{"compound": "m-HfO2", "system": "Te-for-O substitution, charge +1, spin 1/2, on the O site with 3 Hf at a mean 2.08 Å, about C1 symmetry, nucleus: O with 3 Hf at 2.04 to 2.29 Å, 2.63 Å from the atom with the most spin", "method": "PBEsol on HSE06 geometries", "remark": "this charge is never the stable one", "¹⁷O isotropic hyperfine coupling constant [MHz]": -16.9, "¹⁷O anisotropic HFCC A_aniso (A∥ = A_iso + 2A_aniso) [MHz]": -16.4, "¹⁷O quadrupole coupling constant [MHz]": -0.52, "integrated spin magnetization in the atom's Voronoi volume [electrons]": 0.109}
{"compound": "monoclinic ZrO2", "space_group": "P21/c", "system": "Ga-for-Zr substitution adjacent to a C-for-O substitution, charge 0, spin 1/2, on the O site with 3 Zr at a mean 2.09 Å, about C1 symmetry, nucleus: O with 4 Zr at 2.13 to 2.36 Å, 2.81 Å from the atom with the most spin", "method": "r²SCAN on HSE06 geometries", "remark": "this charge is never the stable one; in a test radical the isotropic part was over 25% off the all-electron value", "¹⁷O isotropic hyperfine coupling constant [MHz]": -10.1, "¹⁷O anisotropic HFCC A_aniso (A∥ = A_iso + 2A_aniso) [MHz]": -2.76}
{"compound": "HfZrO4 (hafnium zirconium oxide)", "space_group": "Pc", "system": "W-for-Hf substitution adjacent to an Al-for-Zr substitution, polar orthorhombic phase, Hf and Zr in alternate (001) planes, charge -3, spin 1, about C1 symmetry, nucleus: O with 1 Hf at 2.10 Å, 1 W at 2.11 Å and 2 Zr at 2.14 to 2.20 Å, 2.11 Å from the atom with the most spin", "method": "HSE06 hybrid DFT", "¹⁷O isotropic hyperfine coupling constant [MHz]": 0.52, "¹⁷O anisotropic HFCC A_aniso (A∥ = A_iso + 2A_aniso) [MHz]": 2.74, "¹⁷O quadrupole coupling constant [MHz]": -1.48, "EFG asymmetry parameter η": 0.83, "integrated spin magnetization in the atom's Voronoi volume [electrons]": 0.061, "l = 1 component of the spin population in the atom's PAW sphere [electrons]": 0.014}
{"compound": "alpha-Al2O3", "system": "Ge-for-Al substitution adjacent to a C-for-O substitution, charge 0, spin 1/2, about C1 symmetry, nucleus: O with 3 Al at 1.87 to 1.99 Å and 1 Ge at 2.03 Å, 2.76 Å from the atom with the most spin", "method": "PBEsol on HSE06 geometries", "¹⁷O isotropic hyperfine coupling constant [MHz]": -6.05, "¹⁷O anisotropic HFCC A_aniso (A∥ = A_iso + 2A_aniso) [MHz]": -4.01, "¹⁷O quadrupole coupling constant [MHz]": 2.74, "integrated spin magnetization in the atom's Voronoi volume [electrons]": 0.024}
{"compound": "HfSiO4", "space_group": "I41/amd", "system": "Co-for-Hf substitution, charge +1, spin 3, about C1 symmetry, nucleus: O with 1 Si at 1.67 Å and 1 Hf at 2.15 Å, 2.86 Å from the atom with the most spin", "method": "PBEsol on HSE06 geometries", "remark": "a lower, rearranged state exists; the ground state is unsure", "¹⁷O isotropic hyperfine coupling constant [MHz]": -3.43, "¹⁷O anisotropic HFCC A_aniso (A∥ = A_iso + 2A_aniso) [MHz]": -11.1, "¹⁷O quadrupole coupling constant [MHz]": -5.52, "integrated spin magnetization in the atom's Voronoi volume [electrons]": 0.494}
{"compound": "periclase (MgO)", "system": "Hf-for-Mg substitution, charge 0, spin 1, about C2h symmetry, nucleus: O with 5 Mg at 2.04 to 2.13 Å and 1 Hf at 2.19 Å, 2.19 Å from the atom with the most spin, mean of 2 alike", "method": "PBEsol on HSE06 geometries", "remark": "another electronic state than HSE06's; not a gapped ground state in this method", "¹⁷O isotropic hyperfine coupling constant [MHz]": -17.4, "¹⁷O anisotropic HFCC A_aniso (A∥ = A_iso + 2A_aniso) [MHz]": -3.67, "¹⁷O quadrupole coupling constant [MHz]": -0.91, "integrated spin magnetization in the atom's Voronoi volume [electrons]": 0.080}